Task: estimate the r²SCAN result for Pt substituting for V in scheelite-type ScVO4 (I41/a) (1 in 4).
Answer: total spin magnetic moment of the cell 1 Bohr magnetons and highest spin magnetic moment among all atomic sites 0.350 Bohr magnetons

Task: estimate the PBEsol result for the point defect Tl_Cd (site 1 of 5) in Cd5STe4 (Cm, No. 8) (1-in-15 replacement) (remark: doubtful).
Answer: total spin magnetic moment of the cell 0.098 Bohr magnetons and highest spin magnetic moment among all atomic sites 0.016 Bohr magnetons